Crystal & Space group & System & Theory & Remark & Result \\
\hline
Ti5CuSb3 & P63/mcm & r2SCAN structure & LAK + Boltzmann transport with a constant mean free path & the same calculation in r2SCAN missed its lab check; so anisotropic that a polycrystal's value can lie far from the mean & ordinary low-field Hall coefficient RH for B ∥ a at 295 K (negative for electrons) 5.91 ×10⁻¹⁰ m³/C; low-field ordinary RH (295 K, H ∥ c) -13.7 ×10⁻¹⁰ m³/C; direction-averaged ordinary low-field Hall coefficient RH at 295 K (negative for electrons) -0.611 ×10⁻¹⁰ m³/C \\
Mg2Ir5GeB2 & #127 & structure optimized with r2SCAN & PBEsol + Boltzmann transport with a constant mean free path & the same calculation in r2SCAN missed its lab check; a component's sign depends on the scattering that is assumed; so anisotropic that a polycrystal's value can lie far from the mean & ordinary low-field Hall coefficient RH for B ∥ a at 295 K (negative for electrons) 3.00 ×10⁻¹⁰ m³/C; low-field ordinary RH (295 K, H ∥ c) -5.64 ×10⁻¹⁰ m³/C; direction-averaged ordinary low-field Hall coefficient RH at 295 K (negative for electrons) 0.116 ×10⁻¹⁰ m³/C \\
Li2PdIn & #216 & structure optimized with r2SCAN & LAK + Boltzmann transport with a constant mean free path & the same calculation in r2SCAN missed its lab check; the mean Hall coefficient's sign depends on the scattering that is assumed & ordinary Hall coefficient R0 in the weak-field limit at 295 K (negative for electron-like carriers) -0.031 ×10⁻¹⁰ m³/C \\
CsHg2 & Imma & r2SCAN structure, axes a < b < c & LAK + Boltzmann transport with a constant mean free path & the same calculation in r2SCAN missed its lab check; a component's sign depends on the scattering that is assumed & ordinary low-field Hall coefficient RH for B ∥ a at 295 K (negative for electrons) -4.99 ×10⁻¹⁰ m³/C; initial slope dρ_H/dB of the ordinary Hall resistivity for B ∥ b at 295 K (negative if electron-like) -3.78 ×10⁻¹⁰ m³/C; low-field ordinary RH (295 K, H ∥ c) 1.77 ×10⁻¹⁰ m³/C; direction-averaged ordinary low-field Hall coefficient RH at 295 K (negative for electrons) -2.34 ×10⁻¹⁰ m³/C \\
HfPtGa & P-62c & r2SCAN structure & r2SCAN + spin-orbit coupling + Boltzmann transport with a constant mean free path & the same calculation in r2SCAN missed its lab check; a component's sign depends on the scattering that is assumed; so anisotropic that a polycrystal's value can lie far from the mean & ordinary low-field Hall coefficient RH for B ∥ a at 295 K (negative for electrons) -1.70 ×10⁻¹⁰ m³/C; low-field ordinary RH (295 K, H ∥ c) 1.35 ×10⁻¹⁰ m³/C; direction-averaged ordinary low-field Hall coefficient RH at 295 K (negative for electrons) -0.681 ×10⁻¹⁰ m³/C \\
TaRhSi & Pnma & r2SCAN structure, axes b < a < c & r2SCAN + spin-orbit coupling + Boltzmann transport with a constant mean free path & the same calculation in r2SCAN missed its lab check; the mean Hall coefficient's sign depends on the scattering that is assumed & ordinary low-field Hall coefficient RH for B ∥ a at 295 K (negative for electrons) 7.12 ×10⁻¹⁰ m³/C; initial slope dρ_H/dB of the ordinary Hall resistivity for B ∥ b at 295 K (negative if electron-like) 19.9 ×10⁻¹⁰ m³/C; low-field ordinary RH (295 K, H ∥ c) -6.30 ×10⁻¹⁰ m³/C; direction-averaged ordinary low-field Hall coefficient RH at 295 K (negative for electrons) 6.90 ×10⁻¹⁰ m³/C \\
Zr2Cu & I4/mmm & r2SCAN structure & HSE06 + Boltzmann transport with a constant mean free path & the same calculation in r2SCAN missed its lab check; the lattice has imaginary phonons at 295 K in one or more functionals; the mean Hall coefficient's sign depends on the scattering that is assumed & ordinary low-field Hall coefficient RH for B ∥ a at 295 K (negative for electrons) -2.62 ×10⁻¹⁰ m³/C; low-field ordinary RH (295 K, H ∥ c) -2.64 ×10⁻¹⁰ m³/C; direction-averaged ordinary low-field Hall coefficient RH at 295 K (negative for electrons) -2.62 ×10⁻¹⁰ m³/C \\
face-centered cubic iridium & - & structure optimized with r2SCAN & LAK + Boltzmann transport with a constant relaxation time & the same calculation in r2SCAN missed its lab check on Hall coefficients for a constant mean free path; the mean Hall coefficient's sign depends on the scattering that is assumed & ordinary Hall coefficient R0 in the weak-field limit at 295 K (negative for electron-like carriers) 0.341 ×10⁻¹⁰ m³/C \\
Ni13In9 & #12 & structure optimized with r2SCAN, axes chosen so that a > c > b & LAK + Boltzmann transport with a constant relaxation time & the same calculation in r2SCAN missed its lab check on Hall coefficients for a constant mean free path & direction-averaged ordinary low-field Hall coefficient RH at 295 K (negative for electrons) -0.393 ×10⁻¹⁰ m³/C \\
Sr2Pb3 & #127 & structure optimized with r2SCAN & HSE06 + Boltzmann transport with a constant mean free path & the same calculation in r2SCAN missed its lab check & ordinary low-field Hall coefficient RH for B ∥ a at 295 K (negative for electrons) 1.21 ×10⁻¹⁰ m³/C; low-field ordinary RH (295 K, H ∥ c) 10.3 ×10⁻¹⁰ m³/C; direction-averaged ordinary low-field Hall coefficient RH at 295 K (negative for electrons) 4.23 ×10⁻¹⁰ m³/C \\
Zr5Pb3Te & #193 & structure optimized with r2SCAN & PBEsol + Boltzmann transport with a constant mean free path & the same calculation in r2SCAN missed its lab check & ordinary low-field Hall coefficient RH for B ∥ a at 295 K (negative for electrons) 14.2 ×10⁻¹⁰ m³/C; low-field ordinary RH (295 K, H ∥ c) -17.2 ×10⁻¹⁰ m³/C; direction-averaged ordinary low-field Hall coefficient RH at 295 K (negative for electrons) 3.71 ×10⁻¹⁰ m³/C \\
LiIr3 & #44 & r2SCAN-optimized geometry with lattice parameters a < c < b & r2SCAN + Boltzmann transport with a constant relaxation time & this method missed its lab check on Hall coefficients for a constant mean free path & ordinary low-field Hall coefficient RH for B ∥ a at 295 K (negative for electrons) 1.87 ×10⁻¹⁰ m³/C; initial slope dρ_H/dB of the ordinary Hall resistivity for B ∥ b at 295 K (negative if electron-like) 0.536 ×10⁻¹⁰ m³/C; low-field ordinary RH (295 K, H ∥ c) 2.10 ×10⁻¹⁰ m³/C; direction-averaged ordinary low-field Hall coefficient RH at 295 K (negative for electrons) 1.50 ×10⁻¹⁰ m³/C \\
dimolybdenum carbide (Mo2C) & #60 & r2SCAN-optimized geometry with lattice parameters a < c < b & r2SCAN + Boltzmann transport with a constant relaxation time & this method missed its lab check on Hall coefficients for a constant mean free path & ordinary low-field Hall coefficient RH for B ∥ a at 295 K (negative for electrons) -3.54 ×10⁻¹⁰ m³/C; initial slope dρ_H/dB of the ordinary Hall resistivity for B ∥ b at 295 K (negative if electron-like) 0.021 ×10⁻¹⁰ m³/C; low-field ordinary RH (295 K, H ∥ c) -2.65 ×10⁻¹⁰ m³/C; direction-averaged ordinary low-field Hall coefficient RH at 295 K (negative for electrons) -2.06 ×10⁻¹⁰ m³/C \\
YZnGe & #194 & structure optimized with r2SCAN & r2SCAN + spin-orbit coupling + Boltzmann transport with a constant relaxation time & the same calculation in r2SCAN missed its lab check on Hall coefficients for a constant mean free path; the mean Hall coefficient's sign depends on the scattering that is assumed & ordinary low-field Hall coefficient RH for B ∥ a at 295 K (negative for electrons) 1.67 ×10⁻¹⁰ m³/C; low-field ordinary RH (295 K, H ∥ c) 3.35 ×10⁻¹⁰ m³/C; direction-averaged ordinary low-field Hall coefficient RH at 295 K (negative for electrons) 2.23 ×10⁻¹⁰ m³/C \\
CaPdIn & #62 & crystal structure from r2SCAN, cell edges b, a, c in order of increasing length & LAK + Boltzmann transport with a constant mean free path & the same calculation in r2SCAN missed its lab check; a component's sign depends on the scattering that is assumed; so anisotropic that a polycrystal's value can lie far from the mean & ordinary low-field Hall coefficient RH for B ∥ a at 295 K (negative for electrons) 3.41 ×10⁻¹⁰ m³/C; initial slope dρ_H/dB of the ordinary Hall resistivity for B ∥ b at 295 K (negative if electron-like) 0.133 ×10⁻¹⁰ m³/C; low-field ordinary RH (295 K, H ∥ c) 2.54 ×10⁻¹⁰ m³/C; direction-averaged ordinary low-field Hall coefficient RH at 295 K (negative for electrons) 2.03 ×10⁻¹⁰ m³/C \\
padmaite (BiPdSe) & - & structure optimized with r2SCAN & PBEsol + Boltzmann transport with a constant relaxation time & the same calculation in r2SCAN missed its lab check on Hall coefficients for a constant mean free path; the mean Hall coefficient's sign depends on the scattering that is assumed & ordinary Hall coefficient R0 in the weak-field limit at 295 K (negative for electron-like carriers) -4.19 ×10⁻¹⁰ m³/C \\
W2NiP3 & #12 & structure optimized with r2SCAN, axes chosen so that a > c > b & LAK + Boltzmann transport with a constant relaxation time & the same calculation in r2SCAN missed its lab check on Hall coefficients for a constant mean free path & direction-averaged ordinary low-field Hall coefficient RH at 295 K (negative for electrons) 1.12 ×10⁻¹⁰ m³/C \\
Lu5Si3C & P63/mcm & r2SCAN structure & LAK + Boltzmann transport with a constant mean free path & the same calculation in r2SCAN missed its lab check; a component's sign depends on the scattering that is assumed; so anisotropic that a polycrystal's value can lie far from the mean & ordinary low-field Hall coefficient RH for B ∥ a at 295 K (negative for electrons) 13.2 ×10⁻¹⁰ m³/C; low-field ordinary RH (295 K, H ∥ c) -5.72 ×10⁻¹⁰ m³/C; direction-averaged ordinary low-field Hall coefficient RH at 295 K (negative for electrons) 6.86 ×10⁻¹⁰ m³/C \\
LaCuSi & #194 & structure optimized with r2SCAN & LAK + Boltzmann transport with a constant mean free path & the same calculation in r2SCAN missed its lab check; the mean Hall coefficient's sign depends on the scattering that is assumed; so anisotropic that a polycrystal's value can lie far from the mean & ordinary low-field Hall coefficient RH for B ∥ a at 295 K (negative for electrons) -15.7 ×10⁻¹⁰ m³/C; low-field ordinary RH (295 K, H ∥ c) -5.03 ×10⁻¹⁰ m³/C; direction-averaged ordinary low-field Hall coefficient RH at 295 K (negative for electrons) -12.2 ×10⁻¹⁰ m³/C \\
Pt2Al & #51 & structure optimized with r2SCAN, axes chosen so that a > c > b & LAK + Boltzmann transport with a constant relaxation time & the same calculation in r2SCAN missed its lab check on Hall coefficients for a constant mean free path; the mean Hall coefficient's sign depends on the scattering that is assumed & ordinary low-field Hall coefficient RH for B ∥ a at 295 K (negative for electrons) -15.3 ×10⁻¹⁰ m³/C; initial slope dρ_H/dB of the ordinary Hall resistivity for B ∥ b at 295 K (negative if electron-like) -15.8 ×10⁻¹⁰ m³/C; low-field ordinary RH (295 K, H ∥ c) 3.58 ×10⁻¹⁰ m³/C; direction-averaged ordinary low-field Hall coefficient RH at 295 K (negative for electrons) -9.20 ×10⁻¹⁰ m³/C \\
Pd3Te2 & Cmcm & r2SCAN structure, axes a < c < b & r2SCAN + Boltzmann transport with a constant relaxation time & this method missed its lab check on Hall coefficients for a constant mean free path; a component's sign depends on the scattering that is assumed; so anisotropic that a polycrystal's value can lie far from the mean & ordinary low-field Hall coefficient RH for B ∥ a at 295 K (negative for electrons) 1.28 ×10⁻¹⁰ m³/C; initial slope dρ_H/dB of the ordinary Hall resistivity for B ∥ b at 295 K (negative if electron-like) -0.197 ×10⁻¹⁰ m³/C; low-field ordinary RH (295 K, H ∥ c) 1.51 ×10⁻¹⁰ m³/C; direction-averaged ordinary low-field Hall coefficient RH at 295 K (negative for electrons) 0.865 ×10⁻¹⁰ m³/C \\
1T-palladium ditelluride & - & structure optimized with r2SCAN & PBEsol + Boltzmann transport with a constant relaxation time & the same calculation in r2SCAN missed its lab check on Hall coefficients for a constant mean free path; without dispersion, so weakly bound layers or chains may lie too far apart & ordinary low-field Hall coefficient RH for B ∥ a at 295 K (negative for electrons) -2.43 ×10⁻¹⁰ m³/C; low-field ordinary RH (295 K, H ∥ c) -2.98 ×10⁻¹⁰ m³/C; direction-averaged ordinary low-field Hall coefficient RH at 295 K (negative for electrons) -2.61 ×10⁻¹⁰ m³/C \\
Lu2Pt & #62 & crystal structure from r2SCAN, cell edges b, a, c in order of increasing length & r2SCAN + Boltzmann transport with a constant mean free path & this method missed its lab check; a component's sign depends on the scattering that is assumed; the bands' parts of the mean Hall coefficient nearly cancel, so unequal scattering could change even its sign; so anisotropic that a polycrystal's value can lie far from the mean & ordinary low-field Hall coefficient RH for B ∥ a at 295 K (negative for electrons) -1.17 ×10⁻¹⁰ m³/C; initial slope dρ_H/dB of the ordinary Hall resistivity for B ∥ b at 295 K (negative if electron-like) -1.39 ×10⁻¹⁰ m³/C; low-field ordinary RH (295 K, H ∥ c) 0.813 ×10⁻¹⁰ m³/C; direction-averaged ordinary low-field Hall coefficient RH at 295 K (negative for electrons) -0.581 ×10⁻¹⁰ m³/C \\
Nb3Te4 & P63/m & r2SCAN structure & r2SCAN + spin-orbit coupling + Boltzmann transport with a constant relaxation time & the same calculation in r2SCAN missed its lab check on Hall coefficients for a constant mean free path; without dispersion, so weakly bound layers or chains may lie too far apart; a component's sign depends on the scattering that is assumed; so anisotropic that a polycrystal's value can lie far from the mean; numerically unsure, as it hardly conducts in one direction & ordinary low-field Hall coefficient RH for B ∥ a at 295 K (negative for electrons) -5.26 ×10⁻¹⁰ m³/C; low-field ordinary RH (295 K, H ∥ c) 116 ×10⁻¹⁰ m³/C; direction-averaged ordinary low-field Hall coefficient RH at 295 K (negative for electrons) 35.3 ×10⁻¹⁰ m³/C \\